DFT results

Calculations on the (110) surface of fluorite-type CoSi2 (space group Fm-3m) (5.6 Å film) with PBE yield an average DOS within approximately ±0.2 eV of the Fermi level of 0.499 states/eV per atom.
Calculations on the (0 1 0) face of V₃Ga (vanadium-gallium) (space group Cmmm, orthorhombic) (6.2 Å film) with PBE yield an average DOS within approximately ±0.2 eV of the Fermi level of 1.221 states/eV per atom.
With PBE, we obtain for the (0 1 0) face of CuIn₂ intermetallic (space group C2/m, monoclinic) (7.1 Å film) (remark: doubtful) an average DOS within approximately ±0.2 eV of the Fermi level of 0.377 states/eV per atom.
With r²SCAN, we obtain for Cu2PdSn (space group P21/m) an average DOS within approximately ±0.2 eV of the Fermi level of 0.340 states/eV per atom.
With PBE, we obtain for the (1 0 1) face of lanthanum manganese germanide (LaMn₂Ge₂) (space group I4/mmm, tetragonal) (3.8 Å film) an average DOS within approximately ±0.2 eV of the Fermi level of 0.875 states/eV per atom, a spin polarisation near the Fermi level of -20.60 % and a maximum local spin moment of 3.244 Bohr magnetons.
Calculations on the (101̄1) face of rhombohedral bismuth (space group R3̄m, rhombohedral) (15.1 Å film) with optB86b-vdW (remark: doubtful) yield an average DOS within approximately ±0.2 eV of the Fermi level of 0.224 states/eV per atom.
With optB88-vdW, we obtain for the (112̄0) face of YGa₂ intermetallic (space group P6/mmm, hexagonal) (10.6 Å film) an average DOS within approximately ±0.2 eV of the Fermi level of 0.676 states/eV per atom.
With PBE, we obtain for a thin film exposing the (0001) face of Co (cobalt) (about 8 Å thick, with Cu for the outermost Co) an average DOS within approximately ±0.2 eV of the Fermi level of 0.531 states/eV per atom, a spin polarisation near the Fermi level of -33.11 % and a maximum local spin moment of 1.613 Bohr magnetons.
With LDA, we obtain for calcium palladium germanide (CaPd₂Ge₂) (space group I4/mmm, tetragonal) an average DOS within approximately ±0.2 eV of the Fermi level of 0.522 states/eV per atom.
With PBE, we obtain for a two-dimensional structure of ordered Ta₀.₅Nb₀.₅OS (space group Cm, monoclinic) (2 layers) an average DOS within approximately ±0.2 eV of the Fermi level of 0.407 states/eV per atom.
Calculations on the (110) surface of Cr3MnGaAl (space group P4mm) (8.2 Å film) with PBEsol (remark: doubtful) yield an average DOS within approximately ±0.2 eV of the Fermi level of 0.803 states/eV per atom.
With PBE, we obtain for fcc ruthenium an average DOS within approximately ±0.2 eV of the Fermi level of 1.057 states/eV per atom and an average band velocity magnitude at E_F of 6.962 10⁵ m/s.